Simulation summary

In the lab, LaTaON2 (perovskite) shows an optical gap of 2.0 eV (powder, 298 K, diffuse reflectance onset). At the r2SCAN+D4 level, LaTaON2 in Ima2 shows a calculated bandgap energy of 1.53 eV.
According to r²SCAN, K$_2$AgCrTe$_2$ (potassium silver chromium telluride) in #49 has an average volume per atom of 30.1 A^3/atom.
At the an optimally tuned hybrid (PBE-based) level, Si2N3H in Cmc21 shows a calculated E$_g$,dir − E$_g$,fund (OT hybrid functional) of 0.18 eV, a tuned amount of Fock exchange in the short range of 33.2 % and a Wannier function spread (tuning orbital) of 1.21 Å².
At the HSE06 level, Na$_6$Si$_2$O$_7$ in #2 shows a calculated bandgap energy of 5.27 eV.
According to HSE06, KZrSe$_2$ (potassium zirconium selenide) in #166 has a calculated bandgap energy of 0.00 eV.
At the PBE level, NaB$_2$F$_7$ in #63 shows a calculated smallest direct gap of 7.94 eV.
According to r2SCAN+rVV10, RbKCrCl$_4$ (rubidium potassium chromium chloride) in #4 has a formation enthalpy of -1.94 eV per atom.
At the r²SCAN level, CdSbS$_2$Cl in #62 shows a r2SCAN high-frequency relative permittivity of 7.34.
According to r²SCAN, NaCoGeO$_4$ in #11 has an average volume per atom of 11.1 A^3/atom.
According to r²SCAN, TlRuO$_4$ (thallium ruthenium oxide) in #15 has a calculated bandgap energy of 0.00 eV.
According to r2SCAN+rVV10, kesterite Cu$_2$ZnSnSe$_4$ in #82 has a bulk modulus of 67 GPa.
According to r2SCAN+rVV10, Mn$_3$P$_2$ (manganese phosphide) in #132 has a formation enthalpy of -0.52 eV per atom.
According to r²SCAN, GaTiTe (gallium titanium telluride) in #139 has a bulk modulus of 87 GPa.
At the DD-r2SCANH with spin-orbit coupling level, Cs$_2$CuRhBr$_6$ (cesium copper rhodium bromide) in #225 shows an excess of the smallest direct bandgap over the fundamental bandgap at the DD-r2SCANH level of 0.31 eV.
At the r²SCAN level, intermetallic MgMnRh$_2$ in #123 shows an average volume per atom of 14.2 A^3/atom.
According to r²SCAN, intermetallic LuPd$_2$Al in #63 has a density of 9.86 g/cm³, a ΔE vs. competing phases of 37 meV/atom, an atomization energy per atom of 4.95 eV per atom and a density of states at the Fermi energy of 0.46 per eV per atom.
In the lab, Ag2CO3 (P21/m) shows a band gap of 2.5 eV (monoclinic). At the an optimally tuned hybrid with spin-orbit coupling level, monoclinic Ag$_2$CO$_3$ shows a calculated bandgap energy of 3.12 eV.
According to r2SCAN+U, Li$_4$Co$_3$CrO$_8$ (lithium cobalt chromium oxide) in #166 has a formation enthalpy of -1.84 eV per atom.
According to r²SCAN, Tl2HgPdF6 in Fm-3m has a density of 8.00 g/cm³, a ΔE vs. competing phases of 36 meV/atom and an atomization energy per atom of 3.08 eV per atom.
At the r2SCAN with independent particles and HSE06's gap, at 589 nm level, K$_2$Tl$_4$(CO$_3$)$_3$ in #8 (gap: HSE06, wavelength: 589, thickness: 500) shows an index of refraction at λ = 589 nm (if hν is below the direct bandgap) of 1.91 and an optical birefringence at λ = 589 nm (provided ħω is below the direct bandgap) of 0.196.
According to r2SCAN+rVV10, TlBiSe$_2$ (thallium bismuth selenide) in #227 has a relative mass taken up as O$_2$ in the first step of 2.8 %.
At the r²SCAN level, YIrSi (yttrium iridium silicide) in #187 shows a total magnetic moment per atom of 0.00 μ_B/atom.
At the r²SCAN level, intermetallic EuAu$_3$ in #194 shows a formation enthalpy of -0.65 eV per atom.
At the r2SCAN+rVV10 level, Mn$_2$GeTe$_3$ in #194 shows an average volume per atom of 24.9 A^3/atom.